InSc4N5 [I4/m] by LAK => calculated smallest direct gap 2.018 eV
NaBeAs [P63/mmc], +1% biaxial strain in the (10-10) plane by HSE12s => calculated smallest direct gap 2.074 eV
La₂Zr₂S₇ [Fd-3m] by PBEsol => calculated smallest direct gap 1.276 eV
Sr3MoO6 [C2/m], at 5 GPa by HSE06 => calculated smallest direct gap 3.953 eV, median energy of the optical transitions 9.521 eV
magnesium boron nitride [P4/mmm], +0.5% strain applied along the [001] axis by HSE06 => calculated smallest direct gap 1.624 eV, energy relative to the unstrained cell 0.202 meV/atom, uniaxial stress, positive in tension 1.364 GPa
SnGe [P2₁] by HSE06 => calculated smallest direct gap 0.534 eV
8H-zinc sulfide [P6₃mc], +2.4% biaxial strain parallel to (11-20) by DSH => calculated smallest direct gap 3.527 eV [experiment: unstrained ZnS (8H, P63mc): band gap 3.83 eV]
MgCu2SiS4 [Pmn21], -1% biaxial strain in the (001) plane by r²SCAN => calculated smallest direct gap 2.306 eV [experiment: unstrained MgCu2SiS4 (orthorhombic, Pmn21): band gap 3.2 eV]
langasite Ba₃Fe₃Si₂TaO₁₄, magnetic moments in a 120° arrangement by HSE06 => calculated smallest direct gap 4.234 eV, largest spin moment on one atom 4.142 μB, energy relative to the parallel start -20.47 meV per Fe atom
K₄ThO₄ [C2/m] by HSE03 => calculated smallest direct gap 2.448 eV, shear modulus (Hill average) 17.36 GPa, Young's modulus (Hill average) 43.75 GPa, Poisson's ratio (Hill average) 0.260, longitudinal speed of sound in a polycrystal 3.680 km/s, transverse speed of sound in a polycrystal 2.095 km/s
MgZn₃STe₃ [Amm2], [100] axis strained by +2%, remaining dimensions unchanged by TPSSh => calculated smallest direct gap 1.283 eV
C₅H₁₀N₂O₅ [C2/c], at 0.5 gigapascals by HSE06+D3(BJ) => calculated smallest direct gap 6.391 eV
Cr₂S₃Se [P3m1], -0.5% biaxial strain parallel to (0001) by HSE12 => calculated smallest direct gap 0.962 eV
CdLaCuAsP [Cm] by PBEsol (remark: doubtful: the gap is so narrow that the bands may be crossed or inverted) => calculated smallest direct gap 0.827 eV
Cs4TaNb3N8 [P-4] by HSE06 => calculated smallest direct gap 2.714 eV, median energy of the optical transitions 5.814 eV
Cu3AuS2 [R32], +4.5% uniaxial strain along [0001] by GW (G₀W₀@r2SCAN) => calculated smallest direct gap 1.699 eV